r²SCAN+rVV10 gives BiGeRuO7 (Cc, no. 9) a magnetic moment per atom of 0.00 Bohr magnetons per atom. r²SCAN+U gives BaLaMnF7 (I4mm, no. 107) a magnetic moment per atom of 0.00 Bohr magnetons per atom.